When Rb₂Cr₄O₉ in P4₂/m is calculated with PBE+U, the formation energy is -1.94 eV per atom.
We ran MACE-MPA-0 (machine-learned potential) on Hf₂Ti₂TaN₅ in Imm2 and found that its lowest q = 0 optical phonon frequency ν_opt (minus sign if imaginary) is 46.47 cm^-1.
We ran r²SCAN on HfAl in P4/mmm (with the lattice vectors of TiAl) and found that its Debye characteristic temperature from elastic data is 391.4 K.
We ran PBE+D3(BJ) on inverse perovskite Ba₃PbO (under biaxial strain of -0.8% in the (001) plane) and found that its strain energy is 1.180 meV per atom and its average in-plane normal stress (+ tensile, − compressive) is -0.675 GPa.
When NiAg in R-3m is calculated with r²SCAN (remark: doubtful: it includes the strain energy of another functional's geometry), the formation energy is 0.34 eV per atom.
We ran HSE06@PBE on Ba₃Mg₂CdB₃O₉F₃ in R3 and found that its calculated smallest valence-to-conduction band gap at the same k-point is 5.286 eV.
When Nb3VSe6 in P6322 (+2.25% uniaxial strain along [1-100]) is calculated with PET-OMat-S (machine-learned potential), the strain energy is 3.980 meV per atom and the uniaxial stress σ (positive in tension) is 2.802 GPa.
We ran PET-MAD-S 1.6 (machine-learned potential) on InGa₂Al₂P₅ in R3m (under biaxial strain of +3% in the (11-20) plane) and found that its strain energy is 18.96 meV per atom and its average in-plane normal stress (+ tensile, − compressive) is 4.558 GPa.